Simulation summary

Fm-3m AgBr(111) on R3m InSe(0001) by r²SCAN+rVV10 with HSE06 band edges -> valence band discontinuity ΔEv (positive if higher in AgBr) 0.450 eV, conduction band discontinuity ΔEc (positive if higher in AgBr) 1.27 eV
L12 trinickel silicide (111) with a NaTl-type LiGa (110) overlayer, fit 3 by r²SCAN+rVV10 -> work per unit area to separate the interface into two free surfaces 2.61 J/m^2, minimum interfacial distance 2.41 Å, Φ(LiGa) − Φ(Ni₃Si) -1.08 eV
gallium arsenide (110)/Yb₃Si₅ interface by r2SCAN meta-GGA -> energy per unit interface area 0.0833 J/m^2
C14 VBe2 (P63/mmc), (10-13) surface by r2SCAN meta-GGA -> surface formation energy 2.9 J/m^2
cubic rubidium iodide (100) with a tetragonal Ti₅Te₄ (110) overlayer by r²SCAN+rVV10 (remark: this method failed a lab check: work of separation) -> work per unit area to separate the interface into two free surfaces 0.296 J/m^2
Co₆FeGa₃ (P2₁/m, no. 11) by r2SCAN meta-GGA -> largest atomic magnetic moment 3.04 Bohr magnetons, magnetic polarization J 1.132 T, abs((N_↑ − N_↓)/(N_↑ + N_↓)) at EF 25 %, energy of the lowest non-ferromagnetic order relative to the ferromagnetic state 19 meV per magnetic atom
CoZn3 (P63/mmc) by r2SCAN meta-GGA -> magnetization M 0.0 μB/atom
silicon (110)/zirconium monogermanide interface by r2SCAN meta-GGA -> energy per unit interface area -0.193 J/m^2
rhombohedral KNdTe₂ (101̄4) with a cubic ruthenium aluminide (100) overlayer by r²SCAN+rVV10 (remark: this method failed a lab check: work of separation) -> work per unit area to separate the interface into two free surfaces 1.99 J/m^2
cubic cesium tellurium chloride (110) with a C-type dysprosium oxide (110) overlayer by r²SCAN+rVV10 -> work per unit area to separate the interface into two free surfaces 0.322 J/m^2, minimum interfacial distance 2.76 Å, interfacial dipole -0.457 eV
cubic lanthanum hafnate (110)/half-Heusler YNiSb (110) by r²SCAN+rVV10 with HSE06 band edges -> valence band discontinuity ΔEv (positive if higher in La₂Hf₂O₇) -3.92 eV, conduction band discontinuity ΔEc (positive if higher in La₂Hf₂O₇) 1.58 eV
orthorhombic Fe₃Al₂Si₄ (010) with an α-Al (111) overlayer by r²SCAN+rVV10 -> work per unit area to separate the interface into two free surfaces 2.37 J/m^2, minimum interfacial distance 2.39 Å, Φ(Al) − Φ(Fe₃Al₂Si₄) 0.0179 eV